Co5Ir [P4/mmm] by HLE17 => net spin moment 1.63 μ_B/atom
Fe2ZnSi [P4/mmm], +3% uniaxial strain along [001] by PBEsol+SOC => net spin moment 0.34 μ_B/atom
UAl2 [Fd-3m], +0.8% uniaxial strain along [001] by WC => net spin moment 0.76 μ_B/atom
TaVO4 [Pmc21] by DFT (LDA) => net spin moment 0.33 μ_B/atom
D019 Fe3Ga, spins up-up-down by PBEsol+SOC => net spin moment 0.25 μ_B/atom
WCoPt2 [I4/mmm], spins alternating (101) planes by DFT-PBEsol => net spin moment 0.00 μ_B/atom
Fe3Pd5 [Cmmm], spins alternating (100) planes by vdW-DF-cx => net spin moment 0.00 μ_B/atom
Nb3Co8Pt [P3m1] by DFT-PBEsol => net spin moment 0.14 μ_B/atom
VIr4Co3 [I4/mmm] by DFT (LDA) => net spin moment 0.30 μ_B/atom
Co3AgCu4 [Cm], +3.38% shear strain between [100] and [010] by DFT-r2SCAN => net spin moment 0.68 μ_B/atom
Co3Al2 [R-3m], -0.8% uniaxial strain along [0001] by DFT-PBEsol => net spin moment 0.50 μ_B/atom
Mg6MnO8 [Fm-3m] by vdW-DF-C09 => net spin moment 0.20 μ_B/atom
BaVNiAs2 [I-4m2], spins up-up-down by DFT (LDA) => net spin moment 0.06 μ_B/atom
ReTe2Cl12 [P-1], +2.4% uniaxial strain along [001] by DFT (LDA) => net spin moment 0.20 μ_B/atom
Fe6IrSi [R-3m], on the lattice of Fe6IrGa by HSE12 => net spin moment 2.40 μ_B/atom
Ta2VFe3 [P63/mmc] by DFT-PBEsol => net spin moment 0.41 μ_B/atom
UAs2 [Pnma], +1.2% biaxial strain in the (100) plane by DFT-PBEsol => net spin moment 0.66 μ_B/atom
MnCo2Ni9 [P4/mmm] by HSE03 => net spin moment 1.25 μ_B/atom
Fe2In3 [P-3m1], +2% biaxial strain in the (0001) plane by DFT-HSE06 => net spin moment 1.08 μ_B/atom
NbNi8 [I4/mmm], +1.5% biaxial strain in the (100) plane by BEEF-vdW => net spin moment 0.10 μ_B/atom
BaSrCo2O6 [P4/mmm], started as P4/m by revTPSS => net spin moment 0.54 μ_B/atom
Pd3PtNi6 [Pm], Pm order with 54% unlike pairs by DFT-r2SCAN => net spin moment 0.62 μ_B/atom
MnCdS2 [P-4m2] by r²SCAN+rVV10 (remark: not the ground state) => net spin moment 1.25 μ_B/atom
Cu2CoSn [F-43m], on the lattice of Au2CoSn by HISS => net spin moment 0.49 μ_B/atom